DFT results

According to AFQMC on cohesion (with the RPA's size correction), Be4AlC2N (P3m1) has an E_coh (AFQMC) of 5.26 eV atom⁻¹ and a correlation fraction of the cohesive energy (E_coh^corr/E_coh) of 29 %. According to PBEsol+DMFT at 600 K with a fixed double counting, FeO₄Ru (#109) (double counting: fixed, kelvin: 600) has a magnetic-ion contribution to the states at the poorer edge of the DMFT gap (0 if there is no gap or a wide band sets it) of 0.0 %. According to DFT-PBE, Al₆CeCu₃ (#38) has an atomic volume of 17 Å3/atom. According to DFT-r2SCAN, Cl₂F₃NRe (#2) has a net spin moment of 0.0 Bohr magnetons per atom.